Simulation summary

At the transition-state theory on rev-vdW-DF2//r²SCAN+rVV10 (no better than guessing on published processes) level, the initial uptake of MoO2Cl2 with no inhibitor on bare WC(0001), ending in W versus amorphous HfO2 with 6.7 OH per nm² (10 Pa precursor partial pressure) (remark: this method missed its lab check on sticking probabilities; first steps on ideal surfaces, not a film's selectivity; one patch of a glass that a learned potential made; this approach missed its lab check on selectivity; uptake on WC(0001) may be too high) shows a log10 of the uptake rate ratio, WC(0001) versus HfO2, 250 °C of 0.0, a log10 of the uptake rate ratio, WC(0001) versus HfO2, 400 °C of 0.1 and a log10 of the uptake rate ratio, WC(0001) versus HfO2, 550 °C of 0.4.